When gaseous Fe(dmap)3 (dmap: 1-dimethylamino-2-propoxo) is calculated with ωB97M(2)//PBE0-D3(BJ), the energy of the quartet relative to the sextet is 20.0 kJ/mol.
When gaseous Mn(dmamp)2 (dmamp: 1-dimethylamino-2-methyl-2-propoxo) is calculated with ωB97M(2)//PBE0-D3(BJ), the energy of the quartet relative to the sextet is 35.7 kJ/mol.